First-principles data

zinc-blende SiGe in F-43m, vacancy-F pair (V_Ge–F_i), an ordered alloy, charge -1, spin 1, about Cs symmetry, nucleus: Si with 4 Ge at 2.40 to 2.42 Å, 2.42 Å from the atom with the most spin, mean of 2 alike, the lower in isotropic coupling's size of 2 such
functional: HSE
Voronoi spin population of the atom: 0.052 electrons
spin-up minus spin-down s occupation in the atom's PAW sphere: 0.003 electrons
site-projected net spin of p character (PAW sphere): 0.013 electrons
atomic d spin population ρd (PAW sphere): 0.003 electrons

monoclinic hafnia in P21/c, Ni replacing Hf (Ni_Hf), charge +2, spin 1, about C1 symmetry, nucleus: Ni with 6 O at 1.84 to 2.01 Å, part of the defect, 1.94 Å from the atom with the most spin
functional: PBEsol on HSE06 geometries
remark: a lower, rearranged state exists
Voronoi spin population of the atom: 0.010 electrons

beta-silicon nitride, Al-C pair (Al_Si–C_Si), charge 0, spin 1/2, about C1 symmetry, nucleus: Si with 4 N at 1.72 to 1.74 Å, 1.72 Å from the atom with the most spin, the higher in isotropic coupling's size of 2 such
functional: HSE
Voronoi spin population of the atom: 0.007 electrons
spin-up minus spin-down s occupation in the atom's PAW sphere: -0.004 electrons
site-projected net spin of p character (PAW sphere): -0.006 electrons
atomic d spin population ρd (PAW sphere): 0.009 electrons

4H-silicon carbide, O-P pair (O_C–P_Si), 4H polytype, charge +2, spin 1/2, on the hexagonal site of C and the quasi-cubic site of Si, about Cs symmetry, nucleus: P with 3 C at 1.78 to 1.79 Å, part of the defect and with the most spin
functional: DD-PBE0 on HSE06 geometries
Voronoi spin population of the atom: 0.483 electrons

diamond cubic silicon, Al-C pair (Al_Si–C_i), charge 0, spin 1/2, about C2v symmetry, nucleus: Si with 4 Si at 2.33 to 2.36 Å, 3.24 Å from the atom with the most spin, mean of 4 alike
functional: HSE
Voronoi spin population of the atom: 0.034 electrons
spin-up minus spin-down s occupation in the atom's PAW sphere: 0.004 electrons
site-projected net spin of p character (PAW sphere): 0.012 electrons
atomic d spin population ρd (PAW sphere): 0.001 electrons

α-quartz silica in P3221, C-Mg pair (C_O–Mg_Si), charge 0, spin 1, about C1 symmetry, nucleus: Si with 4 O at 1.59 to 1.69 Å, 2.75 Å from the atom with the most spin
functional: PBEsol on HSE06 geometries
remark: the ground state is unsure
Voronoi spin population of the atom: 0.022 electrons